Simulation summary

Formula	Space group	Theory	Work function [eV]
Cs2SbBrCl5(1 1 2) slab	I41/amd	r²SCAN	5.24
Ni13Pt2(0 3 2) slab	P-1	r²SCAN	4.83
CoNi6Ga(1 1 3) slab	P4/mmm	r²SCAN	4.72
chalcopyrite-type CuPN2(1 0 2) slab	-	r²SCAN	5.50